Simulation summary

crystal & symmetry & case & measured & method & remark & result \\
\hline
trigonal Se & P3221 & at 1.5 GPa & Se (hexagonal, P3121) at ambient pressure: band gap 1.74 eV (300 K) & HSE06@PBE & - & calculated band gap 0.8 eV \\
InAl5N5Sb & P3m1 & -2% biaxial strain in the (0001) plane & - & DFT-r2SCAN & - & density of states within about 0.4 eV of the Fermi energy 0.110 states/eV per atom; average in-plane normal stress (+ tensile, − compressive) -7.219 GPa \\
WMo3S8 & Pmm2, no. 25 & - & - & rSCAN & - & calculated minimum direct band gap 1.607 eV \\
rock salt aluminum phosphide & Fm-3m, no. 225 & - & AlP (adamantine, F-43m): band gap 2.41 eV (300 K) & DFT-HSE06 & - & calculated band gap 0.0 eV \\
BaNi2Ga9 & P6/mmm & - & - & DFT-PBE & - & formation energy -0.3 eV atom⁻¹ \\
Ti4Fe2O & C2/m, no. 12 & ε_biax = +1% in the (001) plane & - & DFT-PBE & doubtful & cell length a 4.496 Å; unit-cell parameter b 9.489 Å; c lattice constant 4.413 Å; crystal density 5.639 g/cm3; mean nearest-neighbor separation 2.013 Å; shortest Fe nearest-neighbour distance 1.927 Å \\
Pb2TiSnO6 & Amm2, no. 38 & under +6.75% shear between [001] and [010] & - & PBEsol+U & - & CBM effective mass 0.43 m_0 \\
delta-titanium nitride & - & ε_biax = +1.5% in the (001) plane & - & PBE+D3(BJ)-ATM & - & density of states within about 0.2 eV of the Fermi energy 0.427 states/eV per atom; mean Fermi speed 6.961 10⁵ m/s; strain energy per atom 8.491 meV atom⁻¹; average in-plane normal stress (+ tensile, − compressive) 9.513 GPa \\
HfZrTiO6 & P3m1 & - & - & DFT (LDA) & - & direction-averaged hole mass mh (harmonic mean) 0.713 m_0 \\
GeSc2S2Te2 & I-4m2 & - & - & DFT-r2SCAN & - & calculated minimum direct band gap 0.590 eV \\
CdMg3S4 & P3m1, no. 156 & - & - & DFT-PBEsol & without LO-TO splitting & top zone-centre optical mode 384 cm^-1 \\
Ti3MoS7Se & P3m1 & +3.6% uniaxial strain along [11-20] & - & LDA (VWN) & doubtful & density of states within about 0.4 eV of the Fermi energy 0.366 states/eV per atom \\
Ga2AlInO6 & R3 & - & - & HSE06@PBE & - & calculated minimum direct band gap 4.091 eV \\
GaAlP2 & P3m1, no. 156 & - & - & BLYP & - & cell volume per atom 22 Å3/atom \\
Zr2Ti3N5 & C2/m & - & - & DFT-r2SCAN & - & formation energy -1.9 eV atom⁻¹ \\
Cd4PTe2Br & Pmm2, no. 25 & ε_[100] = +0.8%, uniaxial & - & PW91 & - & calculated band gap 0.3 eV \\
BaAlGe & P-6m2, no. 187 & - & - & PET-MAD-S 1.6 (machine-learned potential) & - & softest optical mode frequency at q = 0 (negative if unstable) 63.87 cm^-1 \\
Na2Zn & I4/mcm, no. 140 & - & - & DFT-r2SCAN & doubtful: it relaxed to a cell whose proportions differ from the given one's by over 8% & density of states within about 0.2 eV of the Fermi energy 0.340 states/eV per atom \\
BaTiTe2H2 & Pmm2, no. 25 & - & - & PET-OMat-S (machine-learned potential) & - & formation energy -0.6 eV atom⁻¹ \\
rock-salt CaTe & Fm-3m & +2% uniaxial strain along [001], other dimensions held & - & DFT-PBEsol & - & mean nearest-neighbor separation 3.150 Å; shortest Ca nearest-neighbour distance 3.150 Å; longest center-to-vertex distance in the Ca coordination polyhedron 3.213 Å \\
PbSnZr2O6 & P4/mmm & - & - & DFT-PBEsol & doubtful & CBM effective mass 0.25 m_0 \\
LaLiOS & P4/nmm, no. 129 & - & - & PET-MAD-S 1.6 (machine-learned potential) & - & softest optical mode frequency at q = 0 (negative if unstable) 86.16 cm^-1 \\
TiSi2 (titanium disilicide) & I4/mmm, no. 139 & cell parameters taken from TiAl2 & unstrained TiSi2 (ε): band gap 0 eV (metallic, no gap) & DFT (LDA) & - & calculated band gap 0.0 eV \\
TaNb5C5 & Cm & - & - & PET-OMat-S (machine-learned potential) & - & Hill shear modulus 145.6 GPa; modulus of elasticity (Hill average) 362.1 GPa \\